[DFT-LDA] MgZnCu (space group Imma, orthorhombic), +2.4% uniaxial strain along [100]: volume = 14.2 Å3/atom
[PBE+D3(BJ)] In3GaTe2Se2 (space group P3m1), -1.5% uniaxial strain along [1-100]: volume = 30.7 Å3/atom
[PET-OMAD-S (machine-learned potential)] La4Y2O9 (space group C2/m), -0.8% biaxial strain in the (001) plane (remark: doubtful: it relaxed to a cell whose proportions differ from the given one's by over 8%): volume = 15.2 Å3/atom
[PET-OMat-S (machine-learned potential)] ordered Zr0.5Ti0.5Si (space group P2_1/m, monoclinic), -3% biaxial strain in the (100) plane: volume = 15.7 Å3/atom